{"compound": "Cu2Sb", "space_group": "P4/nmm", "method": "r2SCAN", "interband ε2 (3 eV)": 16, "interband ε2 (5 eV)": 7.5}